Simulation summary

YScTa2O8 (space group P2, #3); HSE06+D3(BJ); calculated largest Eg near the Fermi energy: 5.896 eV; calculated electronic gap between occupied and empty levels: 5.896 eV
rutile HfO2; HSEsol; calculated largest Eg near the Fermi energy: 5.497 eV; calculated electronic gap between occupied and empty levels: 5.497 eV; vs observed: HfO2 (phase not stated): band gap = 5.65 eV (indirect)